First-principles data

We ran r2SCAN on Cu<sub>3</sub>AsS<sub>4</sub> (#31) and found that its formation enthalpy is -0.29 eV atom⁻¹. In experiments on it, the formation enthalpy is -179 kJ/mol (enargite, 298.15 K).

When Ca2Pd2In (C2/c) is calculated with r2SCAN, the formation enthalpy is -0.77 eV atom⁻¹.